Simulation summary

1. a single Mo adatom on Cu(100) with Al in a quarter of its top layer: transition-state theory on PBEsol with r2SCAN+rVV10's prefactor (remark: not checked against measurements; the added element's arrangement is assumed) rate per path of hopping in the easiest direction (25 °C) 17 s⁻¹, rate per path of hopping in the easiest direction (100 °C) 3000 s⁻¹, rate per path of hopping in the easiest direction (250 °C) 1.1e+06 s⁻¹, rate per path of hopping in the easiest direction (400 °C) 3e+07 s⁻¹